[r2SCAN+rVV10] Ga2HgBaCl8 (R-3): nearest neighbours (Ga–Cl) = 2.13 Å, nearest neighbours (Ba–Cl) = 3.10 Å, nearest neighbours (Hg–Cl) = 3.57 Å
[r2SCAN+rVV10] Th2LiNa3Te6 (C2/m): volume = 32 Å³/atom
[r2SCAN + SOC] Ti2CoNi (P4/mmm): orbital moments (spins along c, Ti) = -0.005 μB, orbital moments (spins along c, Co) = 0.041 μB, orbital moments (spins along a, Ti) = -0.004 μB, orbital moments (spins along a, Co) = 0.042 μB
[DFT-r2SCAN] ZrCu2TeS2 (C2/m): band centre from the valence band top (filled shells, Te 5p) = -3.65 eV, electrons per atom (filled shells, S 3p) = 4.7, band centre from the valence band top (filled shells, S 3p) = -4.23 eV
[DFT-HSE06] BaGe7N10 (Pc): computed least direct gap = 3.92 eV, computed band gap with spin-orbit coupling = 3.83 eV
[DFT-r2SCAN] Y2RhZn (Amm2): volume = 22 Å³/atom
[DFT-r2SCAN] TiMn2Ge (Fm-3m): log moment slope with log volume = 1.22, hydrostatic bulk modulus = 96.7 GPa
[DFT-r2SCAN] Ir2CrMg (P4/mmm): unscreened plasma energy of free electrons = 3.61 eV, lowest plasmon = 17.10 eV, plasmonic quality −ε1/ε2 at 633 nm = 0.08, sunlight absorbed by an opaque piece = 39 %, daylight through a 10 nm film = 15 %, mean interband ε2 from 800 to 2500 nm = 37
[DFT-r2SCAN] Co3IrGa4 (I4/mmm): computed band gap = 0.0 eV
[DFT-r2SCAN] K4P2S6·4H2O (P21/c): elastic constant (C46) = 4.9 GPa
[DFT-r2SCAN] ZnHgO2 (R-3m): field gradient Vzz (Zn) = 2.65 ×10²¹ V/m², field gradient's asymmetry (Zn) = 0.00, quadrupole coupling size (Zn) = 7.82 MHz, highest NQR line (Zn) = 2.35 MHz, field gradient Vzz (O) = 12.5 ×10²¹ V/m², field gradient's asymmetry (O) = 0.00
[r2SCAN shifted to the HSE06 gap] KNpS2O8 (P-1): refractive index at long wavelengths = 1.68, electronic permittivity = 2.81, refractive index at 589 nm = 1.69, birefringence at long wavelengths = 0.034, birefringence at 589 nm = 0.035, Abbe number = 67
[DFT-r2SCAN] dihafnium nitride (P-3m1) (remark: metallic, and in good metals electrons carry most of the heat): electronic thermal conductivity by Wiedemann Franz at 300 K = 18 W/(m K), bulk over shear modulus = 1.69, longitudinal sound speed = 5.05 km/s, transverse sound speed = 2.90 km/s, mean sound speed = 3.23 km/s, Debye temperature = 385 K, minimum lattice thermal conductivity = 0.97 W/(m K)
[DFT-r2SCAN] RhFeV2 (P4/mmm): net magnetic moment = 0.2 μB/atom
[DFT-r2SCAN] Ga3IrLa2 (Fmmm): formation energy = -0.8 eV/atom
[DFT-r2SCAN] Ca3RhGa3Ge2 (P-62m): permittivity at 633 nm (ε1) = 6.1, permittivity at 633 nm (ε2) = 19
[r2SCAN+U] RaYCuFeO5 (P4mm): formation energy = -2.4 eV/atom
[DFT-r2SCAN] AuPdHf (I4mm): plasma frequency = 4.59 eV, rms Fermi velocity = 6.57 ×10⁵ m/s, resistivity times mean free path = 16.0 ×10⁻¹⁶ Ω m², lowest plasma frequency = 4.07 eV, highest plasma frequency = 4.83 eV, resistivity times mean free path along best axis = 14.9 ×10⁻¹⁶ Ω m²
[DFT-r2SCAN] IrP4 (P21/c): unscreened plasma energy of free electrons = 3.62 eV, least unscreened plasma energy over polarisations = 1.49 eV, sunlight absorbed by an opaque piece = 60 %, daylight through a 10 nm film = 48 %, width of hyperbolic range = 0.10 eV, mean interband ε2 from 800 to 2500 nm = 11
[r2SCAN+rVV10 shifted to the HSE06 gap] K2BaI4 (C2/m): refractive index at 589 nm (at 21° from a) = 1.78, refractive index at 589 nm (along b) = 1.79, refractive index at 589 nm (at 46° from c) = 1.81
[r2SCAN+U shifted to the HSE06 gap] GdIG (Fe5Gd3O12): onset of direct absorption at 10 per μm = 4.15 eV, direct absorption at 589 nm = 0.00 per μm, efficiency of an ideal solar cell 0.5 μm thick by direct absorption = 0.3 %
[DFT-r2SCAN] GaFe3N (R-3m): states at the Fermi level = 0.19 per eV per atom
[DFT-HSE06] ScInSeS (R3m): computed least direct gap = 2.27 eV, computed band gap with spin-orbit coupling = 0.89 eV
[DFT-r2SCAN] hexagonal Tb(OH)3 (P63/m): bulk modulus = 84 GPa
[r2SCAN+U] MnPbCs2F6 (Fm-3m): formation energy = -2.9 eV/atom
[DFT-r2SCAN] ZnCuPtZr (F-43m): electrons per atom (filled shells, Zn 3d) = 10, band centre from the Fermi level (filled shells, Zn 3d) = -7.24 eV
[DFT-HSE06] HgRbFr2F6 (Fm-3m): computed band gap = 1.1 eV
[DFT-r2SCAN] CaLaGa3S7 (P21): electrons per atom (filled shells, S 3p) = 4.8, band centre from the valence band top (filled shells, S 3p) = -2.01 eV
[r2SCAN+rVV10] HoSrTlCl6 (P-31c): mean electron effective mass = 1.60 m_e
[DFT-HSE06] CdTlPS4 (P21/m): computed band gap = 2.2 eV
[DFT-HSE06] RhPTe (Pbca): computed band gap = 1.1 eV
[DFT-r2SCAN] GaCa2Si2 (C2/m): volume = 22 Å³/atom